Calculations on a single indium adatom at an A-type step, with its square microfacet, on Ag(111) with r2SCAN+rVV10 yield a closest Ag contact distance at the base of the step of 2.87 Å, an adatom Bader charge at the step's foot of 0.34 e and a magnitude of the Hirshfeld spin moment at the step's foot of 0.00 μB.